| compound | space group | functional | states at the Fermi level [per eV per atom] |
|---|---|---|---|
| CaYGa | Cmcm | r²SCAN | 0.64 |
| BaCo₂N₂ | I4/mcm | r²SCAN | 0.21 |
| HfTi₂Pd₉ | P4/mmm | r²SCAN | 0.28 |
| Sr₁₂Au₅In | Immm | r²SCAN | 0.75 |
| Y2TiGaN | P4/mmm | r²SCAN | 0.35 |
| Ba₅Al₅Pb | P-6m2 | r²SCAN | 0.33 |
| HfZr4 | Imma | r²SCAN | 1.05 |
| MnAu₃ | I4/mmm | r²SCAN | 0.35 |
| Sc2Ni12Si7 | P-3 | r²SCAN | 0.29 |
| Mg4Pt5Ga | P4/mmm | r²SCAN | 0.27 |
| CaNi₂Cu₃ | P6/mmm | r²SCAN | 0.45 |
| Ca₂ZnAl | P4/mmm | r²SCAN | 0.41 |